| formula | symmetry | case | functional | theoretical band gap [eV] |
|---|---|---|---|---|
| C18H14O2S2 | P-1 | - | r2SCAN+D3(BJ) | 0.91 |
| Ba2Mg2Sb3 | C2/m | -0.5% uniaxial strain along [001] | r²SCAN | 0.49 |
| orthorhombic Cd2Hg3S4Se | Imm2, No. 44 | - | HSE | 0.89 |
| tetragonal Hf4MnRh3 | P4/mmm, No. 123 | - | HSE | 0.00 |